Task: estimate the DFT (PBEsol) result for the (001) surface of GdBi (space group Fm-3m) (12.6 Å film).
Answer: surface formation energy 0.58 J/m^2

Task: estimate the DFT (PBEsol) result for monoclinic K$_2$CdSbH (010) (space group P2$_1$/m) (slab thickness = 9.6 Å).
Answer: surface formation energy 0.34 J/m^2

Task: estimate the DFT (PBEsol) result for the (100) surface of LaHf2Ir2 (space group I4/mmm) (6.7 Å film).
Answer: surface formation energy 1.82 J/m^2

Q: What does DFT (r2SCAN) give for the (11-20) surface of In3AlN4 (space group R-3m) (8.0 Å film)?
A: The surface formation energy is 1.84 J/m^2.

Q: What does MS-PBEl give for B19′ TiPd (010) (slab thickness = 11.3 Å) (remark: doubtful: it includes the strain energy of another functional's geometry)?
A: The surface formation energy is 1.91 J/m^2.

Q: What does hybrid DFT (HSE06) give for the (010) surface of Ba2In2Bi2P (space group C2/m) (6.5 Å film) (remark: doubtful: it includes the strain energy of another functional's geometry)?
A: The surface formation energy is 0.55 J/m^2.

Task: estimate the r2SCAN+rVV10 result for tetragonal Ti$_2$CoGa (110) (space group P4/mmm) (slab thickness = 7.8 Å).
Answer: surface formation energy 2.00 J/m^2

Q: What does DFT (r2SCAN) give for trigonal RbMgSbBr$_6$ (11$\bar{2}$0) (space group P312) (slab thickness = 3.5 Å) (remark: doubtful: the cell's symmetry or starting geometry may have kept it from a lower structure)?
A: The surface formation energy is 0.17 J/m^2.

Task: estimate the MACE-MPA-0 (machine-learned potential) result for tetragonal Ni$_3$ZnAl$_2$ (110) (space group P4/mmm) (slab thickness = 8.1 Å).
Answer: surface formation energy 1.52 J/m^2

Task: estimate the PET-OMat-S (machine-learned potential) result for rhombohedral Mn$_3$Fe$_5$ (11$\bar{2}$0) (space group R$\bar{3}$m) (slab thickness = 6.1 Å).
Answer: surface formation energy 2.66 J/m^2

Task: estimate the PET-MAD-S 1.6+D3(BJ) (machine-learned potential) result for trigonal Ba$_3$Se$_2$Po (10$\bar{1}$0) (space group P$\bar{3}$m1) (slab thickness = 4.1 Å).
Answer: surface formation energy 0.74 J/m^2

Task: estimate the vdW-DF-C09 result for orthorhombic LaNi$_2$GeN (100) (space group Cmcm) (slab thickness = 3.7 Å) (remark: doubtful: it includes the strain energy of another functional's geometry).
Answer: surface formation energy 1.82 J/m^2